DFT results

According to RPBE at r2SCAN's lattice, the C_O defect in quartz (silica) (P3₂21) (charge +2, C1 symmetry, local vibrational mode: the only one found about its light atoms, mainly a stretch of O-C) (remark: its lab check passed, but had no case like this; further local modes may be missing) has a harmonic wavenumber of 1440 cm-1.
According to HSE06 at r2SCAN's lattice, a Sb_Si-Cᵢ pair in diamond cubic silicon (charge 0, Cs symmetry, local vibrational mode: the 3rd highest of 3, mostly of atoms other than the defect's C) has a harmonic wavenumber (64-site cell, one k-point) of 548 cm-1.
At the r2SCAN+rVV10 level, a gain peak (mostly the scissor of NH2 bonded to Si) in the infrared difference spectrum (after less before, reacting groups only, field normal to the surface, 20 cm-1 line width) of the step Mo(CO)6 → Mo(CO)5* + CO on β-Si₃N₄(0001) surface terminated with 6.0 NH₂ and 6.0 NH per nm² (in-plane cell area of 1.5 nm²) (remark: such values missed their lab check in r2SCAN+rVV10; the product may have lower forms) shows a harmonic wavenumber of 1569 cm-1.
At the r²SCAN level, a B_Mg-V_O pair in cubic magnesium oxide (MgO) (Fm3̄m) (charge +3, Cs symmetry, local vibrational mode: the 4th highest of 4) (remark: its lab check passed, but had no case like this) shows a harmonic wavenumber of 755 cm-1 and a harmonic wavenumber (¹⁰B in place of ¹¹B at the defect's B) of 777 cm-1.
According to rev-vdW-DF2, the band of the Al-N stretch of NH bonded to Al and Hf (mixed with the Hf-N stretch of NH bonded to Al and Hf; wag of NH2 bonded to Al and Hf; one mode per cell) at the reacting site after the step N-H* + HfCl4 → N-HfCl3* + HCl on AlN(101̄0) slab with a single H adsorbed on every top-layer N and a single NH₂ on every top-layer Al (in-plane cell area of 0.9 nm²) (remark: the product may have lower forms) has a harmonic wavenumber of 821 cm-1.
At the rev-vdW-DF2 level, the band of the antisymmetric C-H stretch of CH3 bonded to N (the lower in wavenumber of 2 such; one mode per cell) at the reacting site after the step O-H* + SiMe2(NMe2)2 → O-SiMe2(NMe2)* + HNMe2 on hydroxylated monoclinic HfO₂(1̄11) slab carrying 2.3 bridging and 2.3 terminal OH groups per square nanometer (in-plane cell area of 1.3 nm²) (remark: such values missed their lab check in r2SCAN+rVV10; the product may have lower forms) shows a harmonic wavenumber of 2965 cm-1.
At the ωB97X-D3(BJ) level, gaseous GaBrI⁻ (singlet, anion of: bromoiodogallium) shows a harmonic wavenumber (mode 1 of 3 in ascending order) of 63 cm-1, a harmonic wavenumber (mode 2 of 3 in ascending order) of 165 cm-1 and a harmonic wavenumber (mode 3 of 3 in ascending order) of 203 cm-1.
At the r2SCAN+rVV10 level, the band of the antisymmetric Hf-Cl stretch of Cl bonded to Hf (one mode per cell) at the reacting site after the step O-H* + HfCl4 → O-HfCl3* + HCl on hydroxylated α-Al₂O₃(0001) with a bridging OH density of 15.3 nm⁻² (in-plane cell area of 1.4 nm²) (remark: such values missed their lab check in r2SCAN+rVV10; the product may have lower forms; less sure, as it couples to atoms that were held) shows a harmonic wavenumber of 306 cm-1.
At the r2SCAN+rVV10 level, a gain peak (mostly the C-H stretch of CH3 bonded to N; the lower in wavenumber of 2 such) in the infrared difference spectrum (after less before, reacting groups only, field normal to the surface, 20 cm-1 line width) of the step Ge-H* + SiMe3(NMe2) → Ge-NMe2* + SiHMe3 on Ge(100)-(2×1), with one H on each dimer atom (1.3 nm² cell) (remark: the product may have lower forms) shows a harmonic wavenumber of 2929 cm-1.
According to RPBE at r2SCAN's lattice, a V_Si-Hᵢ pair in zinc-blende SiGe (F4̄3m) (an ordered alloy, charge -1, C3v symmetry, local vibrational mode: the 2nd highest of 2, a bend or wag of H across its bond to Ge, 2-fold degenerate) (remark: the ground state's spin is unsure; another spin is lower in r2SCAN) has a harmonic wavenumber (64-site cell, one k-point) of 479 cm-1.
According to RPBE at r2SCAN's lattice, a Sr_Hf-Hᵢ pair in monoclinic HZO (HfZrO₄) (Pc) (polar orthorhombic phase, Hf and Zr in alternate (001) planes, charge -1, C1 symmetry, local vibrational mode: the 2nd highest of 2, a bend or wag of H across its bond to O) has a harmonic wavenumber of 927 cm-1.
According to r²SCAN, a Si_Ga-Nᵢ pair in wurtzite gallium nitride (charge 0, Cs symmetry, local vibrational mode: the 9th highest of 11, in a phonon gap) (remark: its lab check passed, but had no case like this) has a harmonic wavenumber of 410 cm-1, a harmonic wavenumber (¹⁵N in place of ¹⁴N at the defect's N) of 410 cm-1 and a harmonic wavenumber (³⁰Si in place of ²⁸Si at the defect's Si) of 406 cm-1.